DFT results

Compound & Space group & System & Method & Remark & Surface formation energy [J/m²] \\
\hline
Sc$_3$RhO$_6$ & R$\bar{3}$ & (11$\bar{2}$3) surface & r²SCAN & may be polar & 1.63 \\
Zn$_4$(NH$_2$)(OH)$_2$F$_5$ & Pm & (10$\bar{1}$) surface & r²SCAN & - & 0.39 \\
ZnGaAl$_2$SiN$_5$ & P2$_1$ & (10$\bar{4}$) surface & r²SCAN & - & 2.13 \\
CsRb3Cd4Cl12 & Pm & (101) surface & r2SCAN+rVV10 & - & 0.30 \\
wollastonite-2M (CaSiO$_3$) & - & (10$\bar{2}$) surface & r²SCAN & - & 0.89 \\
Li$_8$NbO$_6$ & P$\bar{1}$ & (001) surface & r²SCAN & - & 0.47 \\
Cu4Hf3O8 & R-3m & (0001) surface & r²SCAN & - & 0.87 \\
Hf3Pt & Pm-3n & (310) surface & r²SCAN & - & 2.02 \\
TaMo$_4$Ga & Cmmm & (131) surface & r²SCAN & - & 2.49 \\
Ta$_6$Ni$_{16}$Ge$_3$As$_4$ & I4/mmm & (001) surface, no spin & r²SCAN & - & 1.63 \\
Rb2Ta2MoTeO12 & C2 & (111) surface & r²SCAN & - & 0.88 \\
LaCo3Ga4 & P4/mmm & (101) surface & r²SCAN & - & 1.32 \\
Cu6Sn5 & C2/c & (102) surface & RPBE & - & 0.57 \\
Mo$_2$RuB$_2$ & P4/mbm & (210) surface & r²SCAN & - & 3.03 \\
BeGaAlSiN$_4$ & I$\bar{4}$ & (110) surface & r²SCAN & - & 3.34 \\
InGaTe$_2$ & P6$_3$mc & (11$\bar{2}$0) surface & r²SCAN & - & 0.50 \\
CsAgZrS3 & P21/m & (110) surface & r²SCAN & - & 0.36 \\
Nb$_3$ReOs & R$\bar{3}$m & (11$\bar{2}$0) surface & r²SCAN & - & 2.85 \\
Ti$_2$Mo$_4$CoAl & R$\bar{3}$m & (10$\bar{1}$4) surface & r²SCAN & - & 2.75 \\
YRh2 & P63/mmc & (11-21) surface & r²SCAN & - & 1.97 \\
H-phase Ti$_2$AlN & - & (10$\bar{1}$1) surface & r²SCAN & - & 2.09 \\
Mg2In3 & Cmmm & (150) surface & r2SCAN+rVV10 & - & 0.65 \\
Ni3IrAs3Se5 & P1 & (001) surface & r²SCAN & - & 0.70 \\
Ca3Ta2O8 & P-1 & (02-1) surface & r²SCAN & - & 0.83 \\
Ti$_5$Fe$_2$Ru$_8$Sn$_2$Si$_3$ & C2/m & (101) surface, no spin & r2SCAN+rVV10 & - & 2.78 \\
stannite-type Cu$_2$ZnSiTe$_4$ & - & (001) surface, another cut & r²SCAN & may be polar & 0.91 \\
Mn$_2$Au$_2$OS$_3$ & P$\bar{6}$m2 & (20$\bar{2}$1) surface & r²SCAN & - & 0.41 \\
KZr$_2$TaON$_3$ & R3m & (0001) surface & GGA-PBEsol & - & 0.51 \\
Hf$_4$Ge$_3$ & I$\bar{4}$3d & (110) surface & r²SCAN & - & 1.97 \\
GeSiS$_3$ & P2$_1$/c & (100) surface & r2SCAN+rVV10 & - & 0.14 \\
B$_2$AsP & P3m1 & (11$\bar{2}$0) surface & r2SCAN+rVV10 & - & 1.66 \\
NaYSiO4 & Pnma & (001) surface & r²SCAN & - & 1.01 \\